1. As5B4In (space group No. 160): rev-vdW-DF2 ρ 5.280 g/cm³, average nearest-neighbor distance 2.139 Å, unit-cell parameter a 3.344 Å, unit cell dimension c 51.88 Å, average distance from the As site to its first coordination shell 2.065 Å
2. Sn2SbVO6 (space group Pmm2): PBEsol ρ 5.947 g/cm³, average nearest-neighbor distance 1.976 Å, unit-cell parameter a 3.834 Å, b lattice parameter 5.629 Å, unit cell dimension c 6.548 Å, average distance from the V site to its 4 nearest neighbors 1.857 Å